[HSE] h-BN (space group P63/mmc), N on B's site next to N on B's site, at the measured lattice, charge -1, spin 1/2, about C1 symmetry, nucleus: N with 1 N at 1.40 Å and 1 B at 1.41 Å, 2.21 Å from the atom with the most spin (remark: a lower, rearranged state exists): PAW-sphere p spin population of the atom = 0.154 electrons